Task: estimate the PBEsol result for a kink in the step along [1-11] on the (110) surface of RuAl in Pm-3m (unreconstructed, from the vicinal (6 5 -2) surface with kinks 8.6 Å apart and terraces 8.0 Å wide, the sort of kink that has 0.5 fewer Al atoms than the crystal and its terraces would have, for the Al atom with 9 neighbours within 3.09 Å).
Answer: displacement Δz from the ideal bulk site along the outward normal of the vicinal surface 0.05 Å and average relative bond-length change Δd/d_bulk -0.3 %

Task: estimate the transition-state theory on r2SCAN+rVV10 result for Al₁/h-BN monolayer (single adatom) (remark: this method missed its lab check on barriers; only a scale, as the barrier is under 3 kT).
Answer: per-path rate constant for hopping in the lowest-barrier direction at 25 °C 4.2e+11 s⁻¹, per-path rate constant for hopping in the lowest-barrier direction at 100 °C 5.3e+11 s⁻¹, per-path rate constant for hopping in the lowest-barrier direction at 250 °C 6.7e+11 s⁻¹ and per-path rate constant for hopping in the lowest-barrier direction at 400 °C 7.7e+11 s⁻¹

Task: estimate the HSE06 result for a S vacancy in zinc blende ZnS (net magnetization 0 μB (q = 0), 1 μB (q = -1)) (remark: from an extrapolated curve; such barriers missed their lab check, and real ones can be far lower).
Answer: Marcus barrier height for electron trapping at the defect with charge 0 0.08 eV and activation barrier for capture of a hole at charge -1, Marcus model 1.75 eV

Task: estimate the r2SCAN+rVV10 result for a surface Al atom (bonded to 5 O, and to F of the adsorbate; level with the adsorbate-free surface's top heavy atom) beside reacted HF (split into F (on Al) and H (on O)) on bare α-Al2O3(1-102) (coverage 0.82 per nm²) (remark: other products may be lower).
Answer: distance from Al to its nearest bonded O neighbour 1.79 Å, largest bond length d(Al–O) 2.23 Å and bond length between surface Al and adsorbate F 1.72 Å

Q: What does optB88-vdW on rev-vdW-DF2 geometries give for an ordered monolayer of the alcohol C10H5F17O (R-OH → RO* + ½ H2, R = 1H,1H,2H,2H-perfluorodecyl) on pristine Al(111) (Γ = 3.63 molecules nm⁻², 1/cell) (remark: not checked against measurements; a thicker slab binds a little more weakly)?
A: The average reaction energy per adsorbate (uncoated surface and gas as reference, negative = favourable) is -2.23 eV.

Task: estimate the HSE06 ΔSCF result for an N atom (bonded to 1 N at 1.26 Å and 2 Ga at 2.01 to 2.11 Å; 1.6 Å from the defect's centre; 4.6 Å into the GaN from the interface at the Ga face (0001) of GaN) at a Ga vacancy (charge +3; 6.1 Å into the GaN from the interface at the Ga face (0001) of GaN) in a stack of (0001) GaN capped with Al2O3 (remark: atoms' shifts narrowly missed their lab check; one small model of the interface; the glass has partly ordered; atoms move off their sites).
Answer: N 1s binding energy shift referenced to the average in the interior of defect-free GaN 2.85 eV

Task: estimate the r2SCAN+rVV10 result for a T-phase (P42/nmc) HfO2 (001) film with 4 layers of metal ions and vacuum on both sides ((a, b, c) = (3.6, 3.6, 5.2) Å for indexing, 2:1 F-for-O exchange on both faces, 2 O replaced per face per 25 Å² cell) (remark: not checked against measurements; the film left that phase as it relaxed, and what it became depends on the search).
Answer: (d_1,2 − d_bulk)/d_bulk for cation planes numbered from the surface (mean over both sides of the slab) 5.0 % and (d_2,3 − d_bulk)/d_bulk for cation planes numbered from the surface (mean over both sides of the slab) -7.3 %

Q: What does DD-PBE0 on HSE06 geometries give for a complex of La substituting for Hf and an O vacancy in HfZrO4 (hafnium zirconium oxide) in Pc (ferroelectric orthorhombic phase with alternating (001) planes of Hf and Zr, q = +2, S = 1/2, at the O site neighboring 2 Hf and 1 Zr at 2.11 Å on average, near-C1 symmetry) (remark: the defect's images may have set the spin's place)?
A: The total spin population on the Hf atoms is -0.03 electrons, the total spin population on the La atoms is 0.01 electrons, the total spin population on the O atoms is 1.03 electrons and the total spin population on the Zr atoms is -0.01 electrons.

Task: estimate the r2SCAN+rVV10 result for the band of the Si-O stretch of OH bonded to Si (the higher in wavenumber of 2 such; one mode per cell) at the reacting site before the step O-H* + HfCl4 → O-HfCl3* + HCl on Si(111) with a full monolayer of OH groups in on-top sites (supercell cross-section 1.2 nm²) (remark: not checked against measurements; an idealized termination).
Answer: infrared intensity I_⊥ (per cell, field perpendicular to the surface plane) 320 km/mol

Q: What does r2SCAN-D4//ωB97X-D3(BJ) give for the gas-phase dissociative electron attachment e⁻ + Y(NH2)(OEt)2 → Y(NH2)(OEt)⁻ + OEt (remark: not checked against measurements; a structure keeps a stray imaginary mode)?
A: The 0 K thermochemical threshold energy is 3.96 eV.

Q: What does rev-vdW-DF2 give for the reaction CH3CCH* + O* → CH2CCH* + OH* on Ir(100)?
A: The d(C–H) at the transition state for the bond being cleaved is 1.47 Å, the d(H–O) at the transition state for the incipient bond is 1.16 Å, the rigid-slab imaginary frequency at the first-order saddle point, given as a positive number is 1267 cm⁻¹, the Q_ads^TS (Bader, net) is -0.87 e and the zero-point energy correction to the forward activation energy is -0.16 eV.

Q: What does r2SCAN give for Cl hopping between interstitial positions in Ti-Al compound TiAl in P4/mmm (top of the 3D migration barrier, Cl in a 3Al+3Ti environment, host Al/Ti off-lattice) (remark: run without spin, though r2SCAN would give the crystal moments)?
A: The lower local-mode energy ħω_⊥ of chlorine transverse to the path (frozen host) is 24 meV and the higher vibrational energy ħω of Cl perpendicular to the migration path (host atoms fixed) is 58 meV.

Q: What does rev-vdW-DF2 give for an ordered monolayer of the amine C6H7N (R-NH2 → RNH2*, R = phenyl) on clean β-Ga2O3(010) (Γ = 1.46 molecules nm⁻², 1/cell) (remark: this kind of calculation missed its lab check)?
A: The molecular layer thickness, taken as the vertical distance from the uncoated surface's top atom to the layer's top atom, H not counted is 4.0 Å.

Q: What does harmonic transition-state theory on RPBE//rev-vdW-DF2 give for the reaction Mo(acac)3* → Mo(CH3C(O)CC(CH3)O)(acac)2* + H* on Mo(110) precovered with 4.6 CH3 per nm² (1.75 nm² cell, acac: acetylacetonate) (remark: may be too fast, as any rise to the separated fragments isn't counted; the reactant is unbound in this method, so this means little)?
A: The log10 of the rate constant of the forward reaction in s⁻¹ at 200 °C is 6.2, the log10 of the rate constant of the forward reaction in s⁻¹ at 300 °C is 7.5 and the log10 of the rate constant of the forward reaction in s⁻¹ at 400 °C is 8.3.

Task: estimate the r2SCAN+rVV10 result for the reaction Si-N + HCl → Si-Cl + H-N of one molecule with one Si-N bond in amorphous Si2N2O network (at one 1.87 Å bond picked for a low product, with the attacked Si bonded to 1 O and 3 N, and the leaving N to 3 Si at angles of 89° and 153° to the bond, before the molecule comes) (remark: a learned potential made the glass).
Answer: Bader charge on Si at the site of attack 3.10 e and Bader charge on the leaving N atom -2.27 e

Task: estimate the r2SCAN result for Tc on Sn's site in rutile SnO2 in P42/mnm (in its lowest form at each charge) (remark: not checked against measurements).
Answer: donor level (+/0) above E_v 0.97 eV, d(E_T − E_V)/dp, +1/0 level 13 meV/GPa and d[E_C − ε(+1/0)]/dP 40 meV/GPa

Q: What does PBEsol on r2SCAN geometries give for vacancy-mediated migration of Y in Ta2N (tantalum nitride) in P-31m (substitutional on the Ta site, paired with V_Ta) (remark: not checked against measurements; activation energies built on it missed their lab check)?
A: The activation energy for migration within the (001) plane is 3.71 eV, the E_m (3D), upper bound is 4.25 eV and the energy of the highest solute–vacancy exchange transition state above the lowest-energy solute–vacancy pair is 2.39 eV.

Q: What does ωB97X-D3(BJ) give for the pre-reactive complex for the protonolysis reaction Zn(C2H5)(OH) + H2O → Zn(OH)2 + C2H6 in the gas phase (S = 0)?
A: The interatomic distance R(Zn-C) for the bond cleaved during the reaction is 1.95 Å, the Mayer bond index of the Zn-C bond that the reaction cleaves is 1.04, the interatomic distance R(H-O) for the bond cleaved during the reaction is 0.96 Å, the Mayer bond index of the H-O bond that the reaction cleaves is 0.98, the Zn–O distance (bond formed in the reaction) is 2.31 Å and the Mayer bond index of the Zn-O bond that the reaction creates is 0.21.

Q: What does PBEsol ΔSCF on r2SCAN geometries give for a complex of Sb substituting for Si and an O interstitial defect in zinc blende SiGe (an ordered alloy, charge -1, atom: O with 2 Si at 1.75 to 1.76 Å, part of the defect) (remark: such values missed their lab check; one k-point can split like atoms by about 0.3 eV)?
A: The O 1s core-level shift with respect to the oxygen interstitial in the 0 charge state is -0.85 eV.

Q: What does HSE06 give for a Si atom (bonded to 3 Si at 2.36 Å and 1 Ge at 2.44 Å; 3.8 Å from the defect's centre; 7.4 Å into the Si0.75Ge0.25 from the Si0.75Ge0.25/SiO2 interface at the channel's upper face) at a Si vacancy (charge -2; 7.3 Å into the Si0.75Ge0.25 from the Si0.75Ge0.25/SiO2 interface at the channel's upper face) in a stack of HfO2 with an interfacial layer of SiO2 on Si0.75Ge0.25(001) strained to match silicon (remark: one small model of the interface; the alloy is an ordered stand-in; an unsure alignment)?
A: The IAO partial charge on Si in the ground state is -0.02 e.

Task: estimate the optB88-vdW//rev-vdW-DF2 result for SiH2CH3 adsorbed on Si/Ti-terminated C54-TiSi2(131) (axes a < b < c) (remark: the same calculation in rev-vdW-DF2 missed its lab check).
Answer: E_form (ref. CH4(g), SiH4(g), H2(g)) -1.17 eV

Task: estimate the r2SCAN result for Ge on Si's site next to P on Si's site in 4H-SiC in P63mc (4H polytype, charge +1, on the Si site with 4 C at 1.89 to 1.90 Å and the Si site with 4 C at 1.88 to 1.89 Å).
Answer: ⟨q_Bader⟩ over 2 Si atoms at 3.4 Å from the defect centre 2.77 e, ⟨q_Bader⟩ over 2 Si atoms at 4.1 Å from the defect centre 2.77 e and Bader effective charge of an individual Si atom at a distance of 4.6 Å from the defect center 2.76 e

Task: estimate the r2SCAN+rVV10//rev-vdW-DF2 result for C2H5 adsorbed on Rh(111) precovered with 1.9 acac per nm² (1.57 nm² cell, acac: acetylacetonate) (remark: the same calculation in rev-vdW-DF2 missed its lab check on clean surfaces; the slab's lower magnetic state isn't used; the clean surface's cell may differ in width).
Answer: ΔΔE_ads vs. clean surface (positive = weaker binding) -0.05 eV

Q: What does HSE06 give for O interstitial near the amorphous SiO2/amorphous InGaZnO4 interface (1.2 Å into the amorphous InGaZnO4 from interface 1, bonded to 1 In + 1 O at charge +2, bonded to 2 Ga + 1 In at charge -2) (remark: one site in one model)?
A: The M_tot (spin) for charge state -1 is 1 μB, the closest-neighbor bond length of the O atom, to Ga, charge state -1 is 1.827 Å, the q_IAO(O), charge state -1 is -0.62 e and the largest Hirshfeld atomic magnetic moment, on O, in charge state -1 is 0.48 μB.

Q: What does r2SCAN+rVV10 give for the reaction O-WF5* + MeOH → O-WF4(OMe)* + HF (co-reactant's ligand exchange; following O-H* + WF6 → O-WF5* + HF; the grafted W is bonded to one O of the surface) on OH-terminated α-cristobalite SiO2(101) with 4.9 OH nm⁻² as single silanols (slab area 1.63 nm² per cell)?
A: The vacuum-aligned highest occupied eigenvalue of the initial slab is -8.51 eV, the vacuum-referenced LUMO level of the slab prior to the reaction is -5.16 eV and the Δμ_z per cell at the TS relative to the surface before reaction (z along the outward normal) is -0.22 e Å.

Task: estimate the transition-state theory on rev-vdW-DF2 result for a single B atom adsorbed on monolayer 1T-HfS2 (remark: the same calculation in r2SCAN+rVV10 missed its lab check on barriers; the prefactor is assumed, and may be tenfold off).
Answer: per-path rate constant for hopping in the lowest-barrier direction at 25 °C 380 s⁻¹, per-path rate constant for hopping in the lowest-barrier direction at 100 °C 54000 s⁻¹, per-path rate constant for hopping in the lowest-barrier direction at 250 °C 1.7e+07 s⁻¹ and per-path rate constant for hopping in the lowest-barrier direction at 400 °C 4.2e+08 s⁻¹

Task: estimate the RPBE//rev-vdW-DF2 result for the reaction Si2Cl6* → 2 SiCl3* on Si-terminated tetragonal MoSi2(112) precovered with 3.2 N(CH3)2 per nm² (1.24 nm² cell) (remark: DFT didn't follow the whole path; further bonds break past the saddle; the reactant is unbound in this method, so this means little).
Answer: energy barrier for the surface reaction from the adsorbed initial state 3.87 eV

Task: estimate the ωB97M-V//ωB97X-D3(BJ) result for the gas-phase dissociation SbCl2(OtBu)⁻ → SbCl2 + OtBu⁻ (remark: not checked against measurements).
Answer: E_diss at 0 K 2.88 eV

Q: What does PBE0-D3(BJ)//ωB97X-D3(BJ) give for the reactant complex of the gas-phase protolysis Co(acac)2 + H2O2 → Co(acac)(OOH) + Hacac (quartet; Hacac: acetylacetone (enol), acac: acetylacetonate) (remark: not checked against measurements)?
A: The relative enthalpy ΔH at 298 K (isolated reactants taken as zero) is -38.9 kJ/mol.

Task: estimate the LAK on r2SCAN geometries result for a Ga atom (bonded to 5 O; 3.75 Å from the defect) at an O vacancy with one H 2.2 Å away (charge -1; as H on metal; the missing O was bonded to 2 Ga and 1 Zn; the metals nearest to the vacant site are Ga at 1.6 Å, Ga at 1.6 Å, Zn at 2.1 Å, Ga at 3.2 Å and Zn at 3.4 Å) in melt-quenched amorphous InGaZnO4 (quench rate 3 K/ps) (remark: such values missed their lab check; a learned potential made the glass; metals trap two of the electrons, and in HSE06 such forms are almost never as stable as charge +1; the sign means little, as η is near 1).
Answer: ⁷¹Ga quadrupole coupling constant (C_Q) 10.8 MHz

Q: What does r2SCAN+rVV10 give for the etch reaction MnCl2(s) + 2 C2H6(g) → Mn(C2H5)2(g) + 2 HCl(g) of bulk crystalline MnCl2 in R-3m?
A: The overall reaction energy per removed atom is 7.00 eV.

Task: estimate the rev-vdW-DF2 result for crystalline Cr(C4H6)(CO)4 in which C4H6 corresponds to SMILES C=CC=C (P-1 molecular crystal with 2 formula units in the primitive unit cell).
Answer: mean r(Cr–C) 2.055 Å, shortest intermolecular O···H distance 2.42 Å, shortest intermolecular O···C distance 3.08 Å, shortest intermolecular C···H distance 2.86 Å and shortest intermolecular Cr···O distance 3.91 Å